According to r2SCAN+rVV10, 1L-MoSe2 on polar 1L-Ga2Se3 (α-In2Se3 type) (2×2 on √3×√3 cells, rotated by 30°, the polar layer strained to fit) (remark: not checked against measurements) has a biaxial strain of the α-In2Se3-type Ga2Se3 layer of 0.97 %, a magnitude of the electrostatic potential step across a lone α-In2Se3-type Ga2Se3 layer on this lattice of 1.255 V and a biaxial strain of the MoSe2 layer of 0.00 %.